First-principles data

Within r²SCAN+rVV10 with HSE06 band edges, P4/nmm BiOF(001) on Pm-3m Sr3BiN(100) is found to have a valence band offset ΔE$_{v}$ (positive if lower in the substrate) of -3.20 eV and a conduction band offset ΔE$_{c}$ (positive if lower in the substrate) of 0.278 eV. Within r²SCAN+rVV10 with HSE06 band edges, a hexagonal WS$_{2}$ (0001)/thortveitite-type In$_{2}$Si$_{2}$O$_{7}$ (110) heterostructure is found to have a valence band offset ΔE$_{v}$ (positive if lower in the substrate) of 3.05 eV and a conduction band offset ΔE$_{c}$ (positive if lower in the substrate) of -0.220 eV.